Calculated properties

beta-Ni3Sb
functional: r²SCAN
3d-projected electron count per Ni site in the occupied bands: 9.0
E_F-referenced center of mass of the occupied Ni 3d partial DOS: -1.87 eV
5s-projected electron count per Sb site in the occupied bands: 1.5
E_F-referenced center of mass of the occupied Sb 5s partial DOS: -11.26 eV
5p-projected electron count per Sb site in the occupied bands: 3.7
E_F-referenced center of mass of the occupied Sb 5p partial DOS: -5.34 eV

LuScS2Br2 (Pmm2)
functional: r2SCAN+rVV10
4p-projected electron count per Br site in the occupied bands: 5.4
normalized first moment of the occupied Br 4p projected density of states about the VBM: -1.95 eV

C18H12ClN2O2Rh (P-1, #2)
functional: r2SCAN+rVV10
2p-projected electron count per N site in the occupied bands: 2.8
normalized first moment of the occupied N 2p projected density of states about the VBM: -6.72 eV
1s-projected electron count per H site in the occupied bands: 0.7
normalized first moment of the occupied H 1s projected density of states about the VBM: -6.38 eV
4d-projected electron count per Rh site in the occupied bands: 8.0
normalized first moment of the occupied Rh 4d projected density of states about the VBM: -2.63 eV

Pd2RhTe6 (C2/m, #12)
functional: r2SCAN+rVV10
4d-projected electron count per Pd site in the occupied bands: 9.2
E_F-referenced center of mass of the occupied Pd 4d partial DOS: -3.66 eV
4d-projected electron count per Rh site in the occupied bands: 8.3
E_F-referenced center of mass of the occupied Rh 4d partial DOS: -3.19 eV
5s-projected electron count per Te site in the occupied bands: 1.9
E_F-referenced center of mass of the occupied Te 5s partial DOS: -11.93 eV

KZn(CO3)F (P-6c2, #188)
functional: r²SCAN
2p-projected electron count per O site in the occupied bands: 4.9
normalized first moment of the occupied O 2p projected density of states about the VBM: -3.26 eV
2p-projected electron count per F site in the occupied bands: 5.8
normalized first moment of the occupied F 2p projected density of states about the VBM: -2.54 eV

parapierrotite (TlSb5S8)
functional: r2SCAN+rVV10
3p-projected electron count per S site in the occupied bands: 4.6
normalized first moment of the occupied S 3p projected density of states about the VBM: -2.46 eV

BaCu2V2O8 (I-42d)
functional: r2SCAN+U
2p-projected electron count per O site in the occupied bands: 4.9
normalized first moment of the occupied O 2p projected density of states about the VBM: -2.47 eV

Zr2ZnSb3 (P-4m2, #115)
functional: r²SCAN
4d-projected electron count per Zr site in the occupied bands: 3.3
E_F-referenced center of mass of the occupied Zr 4d partial DOS: -1.99 eV
3d-projected electron count per Zn site in the occupied bands: 10
E_F-referenced center of mass of the occupied Zn 3d partial DOS: -7.36 eV
5s-projected electron count per Sb site in the occupied bands: 1.6
E_F-referenced center of mass of the occupied Sb 5s partial DOS: -9.39 eV

AgNbS4 (P1, #1)
functional: r²SCAN
4d-projected electron count per Ag site in the occupied bands: 9.8
normalized first moment of the occupied Ag 4d projected density of states about the VBM: -3.69 eV
4d-projected electron count per Nb site in the occupied bands: 4.0
3p-projected electron count per S site in the occupied bands: 4.4
normalized first moment of the occupied S 3p projected density of states about the VBM: -3.90 eV

Cu4AuZn3 (Pmma)
functional: r²SCAN
3d-projected electron count per Cu site in the occupied bands: 9.8
E_F-referenced center of mass of the occupied Cu 3d partial DOS: -3.17 eV
5d-projected electron count per Au site in the occupied bands: 9.8
E_F-referenced center of mass of the occupied Au 5d partial DOS: -5.24 eV
3d-projected electron count per Zn site in the occupied bands: 10
E_F-referenced center of mass of the occupied Zn 3d partial DOS: -7.75 eV

RhIr2B2 (P21/m)
functional: r²SCAN
4d-projected electron count per Rh site in the occupied bands: 8.2
E_F-referenced center of mass of the occupied Rh 4d partial DOS: -2.75 eV
5d-projected electron count per Ir site in the occupied bands: 7.8
E_F-referenced center of mass of the occupied Ir 5d partial DOS: -3.97 eV
2p-projected electron count per B site in the occupied bands: 2.5
E_F-referenced center of mass of the occupied B 2p partial DOS: -5.51 eV

CaBiO2Br (P21/m)
functional: r²SCAN
4p-projected electron count per Br site in the occupied bands: 5.7
normalized first moment of the occupied Br 4p projected density of states about the VBM: -1.68 eV

Na2MoO2F4·H2O (P2_12_12_1, #19)
functional: r2SCAN+rVV10
4d-projected electron count per Mo site in the occupied bands: 3.2
normalized first moment of the occupied Mo 4d projected density of states about the VBM: -3.77 eV
2p-projected electron count per O site in the occupied bands: 4.7
normalized first moment of the occupied O 2p projected density of states about the VBM: -1.81 eV
1s-projected electron count per H site in the occupied bands: 0.3
normalized first moment of the occupied H 1s projected density of states about the VBM: -5.58 eV

MnFeSb (Pnma)
functional: r²SCAN
5p-projected electron count per Sb site in the occupied bands: 4.0
E_F-referenced center of mass of the occupied Sb 5p partial DOS: -3.85 eV

Cs4CuAuP2 (C2/m, #12)
functional: r2SCAN+rVV10
5p-projected electron count per Cs site in the occupied bands: 5.9
normalized first moment of the occupied Cs 5p projected density of states about the VBM: -10.14 eV
3d-projected electron count per Cu site in the occupied bands: 9.8
normalized first moment of the occupied Cu 3d projected density of states about the VBM: -2.28 eV
5d-projected electron count per Au site in the occupied bands: 9.7
normalized first moment of the occupied Au 5d projected density of states about the VBM: -4.22 eV

Sr3Mg2Ag7 (R-3m, #166)
functional: r²SCAN
4d-projected electron count per Ag site in the occupied bands: 9.9
E_F-referenced center of mass of the occupied Ag 4d partial DOS: -4.96 eV